Formula & Space group & Functional & Result \\
\hline
LuBi(PO4)2 & P3_221, trigonal & r²SCAN & net magnetic moment 0.00 μB/atom \\
CsBr2Cl & Pmn2_1, orthorhombic & DD-r2SCANH with spin-orbit coupling & excess of the least direct gap over the band gap by DD-r2SCANH 0.06 eV \\